{"formula": "bare W(110) slab", "case": "reaction MoCp2H2 → C10H11Mo* + H* (by C-H scission; MoCp2H2 = bis(cyclopentadienyl)dihydridomolybdenum) at a full inhibitor layer of bis(dimethylamino)dimethylsilane (bound by SiMe2(NMe2)2 → SiC4H12N* + C2H6N*; 1.3 per nm²), 1.48 nm² surface unit cell, gas-phase pressure of 10 Pa", "xc": "transition-state theory on optB88-vdW//r2SCAN+rVV10", "remark": "not checked against measurements; an unconfirmed saddle; assumes that the H is carried off; other bonds change too; the inhibitors move aside, over an unknown barrier; the top may be a constrained point on the way into the layer; with estimated vibrations", "log10 of the net rate per site in s⁻¹ at 150 °C, ignoring competing reactions": -5.4, "log10 of the net rate per site in s⁻¹ at 250 °C, ignoring competing reactions": -4.6, "log10 of the net rate per site in s⁻¹ at 350 °C, ignoring competing reactions": -4.0}
{"formula": "β-Si₃N₄(0001) surface terminated with 6.0 OH nm⁻² and 6.0 NH nm⁻²", "case": "reaction O-H* + MoO2(acac)2 → O-MoO2(acac)* + Hacac (MoO2(acac)2 = bis(acetylacetonato)dioxomolybdenum), 1.50 nm² surface unit cell, gas-phase pressure of 10 Pa", "xc": "transition-state theory on rev-vdW-DF2//r2SCAN+rVV10", "remark": "this method missed its lab check on sticking probabilities; the slab has a lower form", "log10 of the net rate per site in s⁻¹ at 150 °C, ignoring competing reactions": 2.1, "log10 of the net rate per site in s⁻¹ at 250 °C, ignoring competing reactions": 1.1, "log10 of the net rate per site in s⁻¹ at 350 °C, ignoring competing reactions": 0.5, "log10 of the net rate per site in s⁻¹ at 450 °C, ignoring competing reactions": 0.0}
{"formula": "amorphous SiO₂ with 4.1×10¹⁴ OH/cm²", "case": "reaction O-H* + MoCl5 → O-MoCl4* + HCl at a full inhibitor layer of benzotriazole (bound by benzotriazole + OH* → C6H4N3* + H2O; 2.1 per nm²), less one molecule per cell,, 1.45 nm² surface unit cell, gas-phase pressure of 10 Pa", "xc": "transition-state theory on HSE06-D3(BJ)//r2SCAN+rVV10", "remark": "not checked against measurements; one patch of a glass that a learned potential made; the reference layer relaxed to a lower form; the slab has a lower form; with estimated vibrations", "log10 of the net rate per site in s⁻¹ at 250 °C, ignoring competing reactions": 1.1, "log10 of the net rate per site in s⁻¹ at 400 °C, ignoring competing reactions": 0.6, "log10 of the net rate per site in s⁻¹ at 550 °C, ignoring competing reactions": 0.4}
{"formula": "amorphous HfO₂ with 6.7×10¹⁴ OH/cm²", "case": "reaction [I]* + HfCl4 → Cl* + [I]HfCl3* at a full inhibitor layer of iodoethane (bound by EtI → C2H5* + I*; 1.7 per nm²), less one molecule per cell,, 1.19 nm² surface unit cell, gas-phase pressure of 10 Pa", "xc": "transition-state theory on optB88-vdW//r2SCAN+rVV10", "remark": "not checked against measurements; in the adsorbed product the ligand only bridges to the surface; one patch of a glass that a learned potential made; the product can fall back, so it assumes a further step that takes 1 s; with estimated vibrations", "log10 of the net rate per site in s⁻¹ at 150 °C, ignoring competing reactions": -10.5, "log10 of the net rate per site in s⁻¹ at 250 °C, ignoring competing reactions": -6.3, "log10 of the net rate per site in s⁻¹ at 350 °C, ignoring competing reactions": -4.9}
{"formula": "amorphous Al₂O₃ with 7.2×10¹⁴ OH/cm²", "case": "reaction O-H* + MoO2Br2 → O-MoO2Br* + HBr at a full inhibitor layer of acetylacetone (enol) (bound by Hacac + OH* → C5H7O2* + H2O; 3.6 per nm²), less one molecule per cell,, 1.11 nm² surface unit cell, gas-phase pressure of 10 Pa", "xc": "transition-state theory on rev-vdW-DF2//r2SCAN+rVV10", "remark": "not checked against measurements; an unconfirmed saddle; one patch of a glass that a learned potential made; the slab has a lower form; with estimated vibrations", "log10 of the net rate per site in s⁻¹ at 250 °C, ignoring competing reactions": 2.1, "log10 of the net rate per site in s⁻¹ at 400 °C, ignoring competing reactions": 1.5, "log10 of the net rate per site in s⁻¹ at 550 °C, ignoring competing reactions": 1.1}
{"formula": "bare Mo(110) slab", "case": "reaction Hf(NMe2)4 → Hf(NMe2)3* + NMe2* (Hf(NMe2)4 = tetrakis(dimethylamido)hafnium) at a full inhibitor layer of 3-hexyne (bound by hexyne → C6H9* + ½ H2; 3.3 per nm²), 1.54 nm² surface unit cell, gas-phase pressure of 10 Pa", "xc": "transition-state theory on r2SCAN+rVV10", "remark": "not checked against measurements; a structure isn't fully relaxed; from a constrained structure, not a true saddle; the final products' energy is unknown; with estimated vibrations", "log10 of the net rate per site in s⁻¹ at 150 °C, ignoring competing reactions": -38.1, "log10 of the net rate per site in s⁻¹ at 250 °C, ignoring competing reactions": -32.1, "log10 of the net rate per site in s⁻¹ at 350 °C, ignoring competing reactions": -27.9}
{"formula": "bare Ru(0001) slab", "case": "reaction Ru(EtCp)(dmpd) → C14H19Ru* + H* (by C-H scission; Ru(EtCp)(dmpd) = (2,4-dimethylpentadienyl)(ethylcyclopentadienyl)ruthenium) at a full inhibitor layer of bis(dimethylamino)dimethylsilane (bound by SiMe2(NMe2)2 → SiC6H17N2* + ½ H2; 1.9 per nm²), 1.57 nm² surface unit cell, gas-phase pressure of 10 Pa", "xc": "transition-state theory on optB88-vdW//r2SCAN+rVV10", "remark": "not checked against measurements; an unconfirmed saddle; assumes that the H is carried off; the inhibitors move aside, over an unknown barrier; with estimated vibrations", "log10 of the net rate per site in s⁻¹ at 150 °C, ignoring competing reactions": -2.2, "log10 of the net rate per site in s⁻¹ at 250 °C, ignoring competing reactions": -2.0, "log10 of the net rate per site in s⁻¹ at 350 °C, ignoring competing reactions": -1.8}